Computed values

When yttrium at the scandium position in BiScMg2O6 (space group R3) (1/7 substitution) is calculated with GGA-PBEsol, the substitution energy is 0.14 eV.
When indium at the palladium position (8-fold site) in Pd3CaSr2Sb4 (space group C222) (1/9 substitution) is calculated with GGA-PBEsol, the substitution energy is 0.23 eV.
We ran r2SCAN+rVV10 on iodine at the tellurium position (next to 3 Pd) in PdHfTe4 (space group P-3m1) (1/16 substitution) and found that its density of states within about 0.4 eV of the Fermi level is 0.436 states/eV per atom.
We ran GGA-PBEsol on Co2Ir3NiW2 (space group Pm) and found that its volume is 13.0 Å³ per atom.
When the (100) surface of Lu2Te3 (space group Fddd) (8.4 Å film) is calculated with GGA-PBEsol, the ionization energy is 4.92 eV.
When a (11-20) slab of AlNiPtCo (space group R3m) (d_slab = 4.0 Å) is calculated with HSE, the magnetic moment is 0.74 μB per atom.
We ran LDA on a (0001) slab of Al4Cu2Ag (space group R-3m) (d_slab = 15.3 Å) and found that its work function is 4.08 eV.
We ran PET-OMat-S (machine-learned potential) on Pt4Pd4Zn (space group I4/mmm) and found that its formation energy is -0.17 eV per atom.